crystal, symmetry, system, method, remark, result
reaction SiFCl₂I(g) → SiFClI(g) + Cl(g), -, -, B2GP-PLYP-D3(BJ)//ωB97X-D3(BJ), not checked against measurements, BDE at 0 K 4.58 eV
"aqueous conversion of [Zn(C2H4O7P2)(H2O)3]²⁻ (distorted trigonal bipyramidal, singlet, ligand bound by 2 phosphoryl O, protonated at alcohol O) to [Zn(C2H5O7P2)(OH)(H2O)]²⁻ (tetrahedral, singlet, ligand bound by 2 phosphoryl O, protonated at alcohol O and phosphoryl O)", -, "balanced by liquid water; ligand, in any protonation state: 1-hydroxyethane-1,1-diphosphonate", r2SCAN-D4/SMD//B3LYP-D4 with no outer waters, not checked against measurements, standard Gibbs free energy change at 25 °C -11.1 kJ mol⁻¹
gas-phase dissociative electron attachment e⁻ + ZnMeBr → ZnMe + Br⁻, -, -, CCSD(T)//ωB97X-D3(BJ), not checked against measurements, thermochemical reaction threshold ΔE(0 K) 0.93 eV
reaction IrHCl(g) → IrCl(g) + H(g), -, -, r2SCAN-D4//ωB97X-D3(BJ), not checked against measurements, BDE at 0 K 2.89 eV
*CH₂CH + *O → *CH₂C + *OH on Ru(0001), -, -, harmonic transition-state theory on r2SCAN+rVV10//rev-vdW-DF2, the same calculation in rev-vdW-DF2 missed its lab check on barriers, "log10 of the forward rate constant in site⁻¹ s⁻¹ at 200 °C and unit coverages -0.8; log10 of the forward rate constant in site⁻¹ s⁻¹ at 300 °C and unit coverages 1.7; log10 of the forward rate constant in site⁻¹ s⁻¹ at 400 °C and unit coverages 3.5; log10 kb (s⁻¹ per site, unit coverages) at 300 °C 3.6"
monoclinic hafnium(IV) oxide, #14, "nearest-neighbor S(O)–Nᵢ pair, q = -3, 3-fold coordinated O site, host O–Hf bond lengths 2.04–2.14 Å", DFT (r2SCAN), -, Bader partial charge q on one hafnium atom lying 1.9 Å from the defect center 2.48 e; Bader partial charge q on one hafnium atom lying 2.0 Å from the defect center 2.57 e; Bader partial charge q on one oxygen atom lying 2.2 Å from the defect center -1.27 e; mean Bader charge on 2 Hf atoms at 2.3 Å from the defect centre 2.58 e; mean Bader charge on 2 O atoms at 2.6 Å from the defect centre -1.29 e; Bader partial charge q on one oxygen atom lying 2.7 Å from the defect center -1.36 e
*CH₃CH(CH₃)NC(CH₃)NC(CH₂)CH₂ + *O → *CH₃CH(CH₂)NC(CH₃)NC(CH₂)CH₂ + *OH on Cu(111), -, -, harmonic transition-state theory on rev-vdW-DF2, this method missed its lab check on barriers, "log10 of the forward rate constant in site⁻¹ s⁻¹ at 200 °C and unit coverages 1.5; log10 of the forward rate constant in site⁻¹ s⁻¹ at 300 °C and unit coverages 3.4; log10 of the forward rate constant in site⁻¹ s⁻¹ at 400 °C and unit coverages 4.8; log10 kb (s⁻¹ per site, unit coverages) at 300 °C 4.6"
a free-standing (0001) film of 10 cation layers cut from wurtzite (P63mc) ZnO, -, bare, r2SCAN on r2SCAN+rVV10 geometries, "not checked against measurements; the relaxation didn't fully converge; unsure, as the film's gap is nearly or fully closed in r2SCAN+rVV10; includes the effect of the field from its faces' net charge", "surface excess energy per unit area relative to the parent crystal, averaged over both sides 2.008 J m⁻²; energy relative to bulk wurtzite (P63mc) 226.6 meV per cation"